Formula; Case; Theory; Remark; net growth per cycle of iridium at a deposition temperature of 200 °C [atoms/nm²]
(MeCp)Ir(COD)/O2 thermal ALD of Ir on Ir(111) with an extra NH3 step at the end of every cycle; doses: 10 Pa for 2 s then 100 Pa for 10 s then 100 Pa for 10 s, with 5 s purges, cod: 1,5-cyclooctadiene; a mean-field microkinetic model on RPBE//rev-vdW-DF2 (worse than guessing on published processes); "this model missed its lab check; the model has no sink for the precursor's carbon, so any that stays limits growth; etching; that may be false, as this functional puts deposition too far uphill; not yet steady; etching may be this functional's error"; -260